First-principles data

Formula, System, Method, Remark, ΔE of the Zr interstitial or interstitialcy vs. the most stable Zr configuration there [eV]
interphase-boundary diffusion of Zr along coincidence-matched Cu(111)/Al-terminated α-Al2O3(0001), "13:4 supercell match, relative rotation 13.9°, with the strain (-4.2% and -4.2%) applied to Al2O3", r²SCAN, "this method missed its lab check; an idealized interface; metastable, as the host can rebuild around the defect; the cell's two interfaces act on each other across the thin layer", 1.34